Simulation summary

crystal & symmetry & system & method & remark & result & experiment \\
\hline
Na2PtO2 & Immm & - & DD-RSH-CAM with spin-orbit coupling & - & calculated band gap 4.3 eV & - \\
CaLaScHfO6 & P21 & - & DFT-r2SCAN & - & energy of formation -3.7 eV/atom & - \\
Au3Zn & I4/mmm & (114) facet & DFT-r2SCAN & - & surface energy 0.9 J/m2 & - \\
Ba8SnO6 & Cmcm & - & DFT-r2SCAN & - & density 5.66 g/cm³; energy above competing phases 36 meV/atom; cohesive energy 4.78 eV/atom; states at Fermi level 0.20 per eV per atom & - \\
Sc6Ni15Si7 & R3m & - & DFT-r2SCAN & - & shear modulus 88 GPa; Young's modulus 224 GPa & - \\
Li2Ba2AsP & Pmmn & (101) facet, slab: large & the study of adsorption in HSE06+D4 (starting from r²SCAN's structures) & - & adsorption energy of CO by HSE06+D4 -0.75 eV & - \\
SrPd2Sn & P63/mmc & - & DFT-r2SCAN & - & net moment 0.0 μB/atom & - \\
HfZr3TiTcSe12 & P1 & - & DFT-HSE06 & - & calculated band gap 0.7 eV & - \\
SbAsTe3 & C2/m & - & r²SCAN+rVV10 & - & bulk modulus 25 GPa & - \\
ThGe & I41md & - & DFT-r2SCAN & - & density 8.89 g/cm³; energy above competing phases 383 meV/atom; cohesive energy 5.44 eV/atom; states at Fermi level 0.24 per eV per atom & ThGe (Fm-3m): density 9.17 g/cm³ (theoretical) \\
K2Ir8BeAl5Ge2 & I4/mmm & - & r²SCAN+rVV10 & - & mean surface energy of the equilibrium shape 0.42 J/m²; share of the equilibrium shape on its main form of face 85 %; flatness of the equilibrium shape 10.73; elongation of the equilibrium shape 1; sphericity of the equilibrium shape 0.42 & - \\
CrOCl (chromium(III) oxide chloride) & Pmmn & - & r²SCAN+U+rVV10 & the magnetic order is undecided & largest atomic moment 2.46 μB; magnetisation 0.74 T; lead of parallel spins over the best other order 0.0 meV per magnetic atom & - \\